Calculated properties

Calculations on rhombohedral Hf$_{2}$ZrN$_{2}$ in No. 160 (pressure: 10 GPa) with r2SCAN meta-GGA yield a ΔV/V of -4.121 %. Calculations on rhombohedral GeSb$_{6}$S$_{10}$ in No. 166 (pressure: 0.5 GPa) with r2SCAN+rVV10 yield a ΔV/V of -1.335 %. With r2SCAN meta-GGA, we obtain for Ba4TiRu3O12 in R-3m (at 2.5 GPa) a ΔV/V of -1.736 %. Calculations on Hf3ZrO8 in R-3m (at 5 GPa) with r2SCAN meta-GGA yield a ΔV/V of -1.751 %. Calculations on SrPtGa2Si in I4mm (at 7.5 GPa) with r2SCAN meta-GGA yield a ΔV/V of -7.160 %. With r2SCAN meta-GGA, we obtain for ilmenite NiTiO3 in R-3 (at 8 GPa) a ΔV/V of -3.593 %. Calculations on tetragonal BaIrPb in No. 129 (pressure: 8 GPa) with r2SCAN meta-GGA yield a ΔV/V of -13.17 %. With r2SCAN meta-GGA, we obtain for hexagonal KCdCO$_{3}$F in No. 187 (pressure: 3 GPa) a ΔV/V of -3.809 %. Calculations on tetragonal HgI in No. 139 (pressure: 2 GPa) with HSE06+D3 yield a ΔV/V of -11.63 %. Calculations on tetragonal Sc$_{2}$Hf$_{5}$ZrN$_{8}$ in No. 139 (pressure: 4 GPa) with r2SCAN meta-GGA yield a ΔV/V of -1.435 %. Calculations on BaCrO4 in I41/a (at 5 GPa) with HSE06 hybrid DFT yield a ΔV/V of -6.488 %. With r2SCAN meta-GGA, we obtain for Pd6SbTe2 in I4mm (at 7.5 GPa) a ΔV/V of -6.002 %.